First-principles data

With DFT-r2SCAN, we obtain for monoclinic strontium calcium tungsten oxide (Sr$_2$CaWO$_6$) (P2$_1$/c) a modulus of rigidity of 65.1 GPa, a Young's modulus (Y) of 167 GPa, a Poisson ratio (ν) of 0.28, a ρ$_{calc}$ of 5.93 g/cm³, a bulk modulus (K) of 127 GPa and a Ranganathan–Ostoja-Starzewski anisotropy index of 0.19.
Calculations on tetragonal ScMn$_2$Al$_4$ intermetallic (I4/mmm) with DFT-r2SCAN yield a lightness (L*) of 75, an a* (CIELAB colour) of -1, a CIE 1976 b* coordinate of 2 and a CIELAB chroma of 3.
With DFT-r2SCAN, we obtain for YSc2HfS6 (R3) a plasma energy of 1.50 eV, a √⟨v_F²⟩ of 1.93 ×10⁵ m/s, a ρ·λ of 46.9 ×10⁻¹⁶ Ω m², a minimum unscreened plasma frequency of 1.32 eV, a largest intraband plasma frequency of 1.58 eV and a product of bulk resistivity and mean free path (ρ$_{0λ}$) along the optimal axis of 40.4 ×10⁻¹⁶ Ω m².
Calculations on orthorhombic Y$_5$Pd$_6$ intermetallic (Cmmm) with DFT-r2SCAN yield a 4d orbital population per Y atom (occupied states) of 1.8, a normalized first moment of the occupied Y 4d projected density of states about E$_F$ of -2.36 eV, a 4d orbital population per Pd atom (occupied states) of 9.3 and a normalized first moment of the occupied Pd 4d projected density of states about E$_F$ of -3.33 eV.
Calculations on tetragonal titanium tin nitride (Ti$_4$Sn$_2$N) (I4/mmm) with DFT-r2SCAN yield a 2p orbital population per N atom (occupied states) of 4.1 and a normalized first moment of the occupied N 2p projected density of states about E$_F$ of -5.76 eV.
With DFT-r2SCAN, we obtain for MgCrRu2 (P4/mmm) a formation energy of 0.06 eV atom⁻¹.
Calculations on rhombohedral francium manganese oxide (Fr$_3$Mn$_2$O$_8$) (R-3m) with r²SCAN+U yield a D(E$_F$) of 0.53 per eV per atom.
With DFT-r2SCAN, we obtain for tetragonal titanium aluminum boride (Ti$_2$AlB$_2$) (P4/mbm) a D(E$_F$) of 0.32 per eV per atom.